1. bcc tantalum metal, (111) slab, 4.7 Å slab: LDA vacuum work function 3.99 eV [measured: work function = 4 eV (single crystal, (111) face, linear temperature fit extrapolated to 0 K, thermionic emission)]
2. CoCuNi [Imm2], (100) slab, 4.9 Å slab: optB88-vdW vacuum work function 4.30 eV